PBEsol predicts that Fe4Se3S3 (space group R32) (remark: doubtful: the cell and its end members may not have kept one structure) has a mixing energy relative to Fe2Se3 and Fe2S3 in the R-3c structure of 16.13 meV per atom.